## In2Te5 (I4/m)
r²SCAN+rVV10 results
percentage change in lattice constant a for a volume change of 1%: 0.39
percentage lattice strain Δc/c at 1% volume dilatation: 0.22

## SrPdIn2 (Cmcm)
r2SCAN results
percentage change in lattice constant a for a volume change of 1%: 0.02
axial strain εb (%) at a volume strain of 1%: 0.67
percentage lattice strain Δc/c at 1% volume dilatation: 0.31

## ZnGaSnSb3 (Imm2)
r²SCAN+rVV10 results
percentage change in lattice constant a for a volume change of 1%: 0.33
axial strain εb (%) at a volume strain of 1%: 0.34
percentage lattice strain Δc/c at 1% volume dilatation: 0.33

## CaMnO3 (Pnma)
r²SCAN+U results
percentage change in lattice constant a for a volume change of 1%: 0.36
axial strain εb (%) at a volume strain of 1%: 0.33
percentage lattice strain Δc/c at 1% volume dilatation: 0.31

## BaPdS2 (Cmcm)
r²SCAN+rVV10 results
percentage change in lattice constant a for a volume change of 1%: 0.35
axial strain εb (%) at a volume strain of 1%: 0.28
percentage lattice strain Δc/c at 1% volume dilatation: 0.38

## rutile MgF2 (P42/mnm)
r2SCAN results
percentage change in lattice constant a for a volume change of 1%: 0.36
percentage lattice strain Δc/c at 1% volume dilatation: 0.27

## Mg(HSeO3)2 (P21/c)
r2SCAN results
percentage change in lattice constant a for a volume change of 1%: 0.30
axial strain εb (%) at a volume strain of 1%: 0.47
percentage lattice strain Δc/c at 1% volume dilatation: 0.24

## NiCuSb2 (P-3m1)
r2SCAN results
percentage change in lattice constant a for a volume change of 1%: 0.30
percentage lattice strain Δc/c at 1% volume dilatation: 0.39